DFT results

We ran optB88-vdW on AgW<sub>3</sub> (Immm, no. 71) (remark: doubtful: it includes the strain energy of another functional's geometry) and found that its E<sub>f</sub> is 0.58 eV/atom.